Simulation summary

## Cd3ZnSe4 in Amm2, neutral Zn vacancy, 32-atom cell
r2SCAN results
average outward displacement of the defect's nearest neighbors: -0.014 Å
max. displacement of host atoms: 0.102 Å

## NbV2Mo3Si2 in C2
TASK results
DOS near E$_F$ (about ±0.4 eV): 0.432 states/eV per atom

## BSF in #11, neutral vacancy on the F sublattice, cell size N$_{atoms}$ = 24
LDA results
M$_{tot}$ per cell: 0.999 μB
largest local magnetic moment (spin contribution): 0.362 μB

## B2 VRu in Pm-3m, Lu substituting for V, 12.5% Lu
r2SCAN results
DOS near E$_F$ (about ±0.4 eV): 0.904 states/eV per atom

## TiO$_2$, (001) film, ≈7 Å thick, Ti → Hf substitution at the outermost Ti sites
HSE06 results
ionization potential (IP): 5.5 eV

## Zr$_4$RuAlC$_2$ in #187, (11$\bar{2}$0) slab, t$_{film}$ = 6.5 Å
LDA results
remark: doubtful
DOS near E$_F$ (about ±0.2 eV): 0.627 states/eV per atom

## RhPdZnGa, (110) film, ≈8 Å thick, Ga → Cd substitution at the outermost Ga sites
BLYP results
remark: doubtful
work function Φ: 4.2 eV

## B2 NiAl in #221, W substitutional on Ni, 1 in every 16 substituted
SevenNet-0 (machine-learned potential) results
energy of substitution: 1.7 eV